Calculated properties

r2SCAN+rVV10 predicts that the reaction Ge-H* + ZrCl4 → Ge-ZrCl3* + HCl (ligand exchange on a hydrogen-ended surface) on Ge(100)-(2×1), with one H on each dimer atom (1.28 nm² cell) has a Zr-Ge bond length of the newly formed bond in the product of 2.67 Å.